Computed values

When CsBeAs [P-6m2, #187] is calculated with r²SCAN (remark: doubtful), the mean electron effective mass is 0.35 electron masses.

When MgSnSe3 [R-3, #148] is calculated with GLLB-SC, the mean electron effective mass is 0.10 electron masses.

We ran HISS on Na3TaSeS3 [Cm, #8] and found that its mean electron effective mass is 0.99 electron masses.

We ran PBEsol on ordered Sc0.5Al0.5N [R3m, #160] (at 8 GPa) (remark: doubtful) and found that its mean electron effective mass is 1.61 electron masses.

When Sc4GaN5 [Immm] is calculated with LDA (remark: doubtful: the gap is so narrow that the bands may be inverted), the mean electron effective mass is 0.27 electron masses.

We ran PBEsol+D3(BJ) on Li2AgBiBr6 [R3, #146] (remark: doubtful) and found that its mean electron effective mass is 0.63 electron masses.

We ran PBEsol on SrZn2Cl4F2 [C2/m, #12] and found that its mean electron effective mass is 0.43 electron masses.

When LaTlS2 [R3m, #160] is calculated with LDA, the mean electron effective mass is 2.27 electron masses.

We ran LDA on Sb2S2Te [R3m] and found that its mean electron effective mass is 0.21 electron masses.

When Rb2K3NaO2Te [Pmm2, #25] is calculated with SCAN+rVV10 (remark: doubtful: the cell isn't fully relaxed), the mean electron effective mass is 0.44 electron masses.

We ran TASK on CsCuTe [P-6m2, #187] and found that its mean electron effective mass is 0.15 electron masses.

When Ag2WSe4 [I-42m, #121] is calculated with LDA, the mean electron effective mass is 0.46 electron masses.

When MgTiRhAl [F-43m, #216] is calculated with WC, the mean electron effective mass is 1.32 electron masses.

When Cu2MnSiSe4 [Fmm2, #42] is calculated with HSE06, the mean electron effective mass is 0.24 electron masses.

We ran r²SCAN+rVV10 on CsClF6 [R-3m] (remark: doubtful) and found that its mean electron effective mass is 2.18 electron masses.

We ran PBEsol on MgIn2HfO6 [R3, #146] and found that its mean electron effective mass is 0.31 electron masses.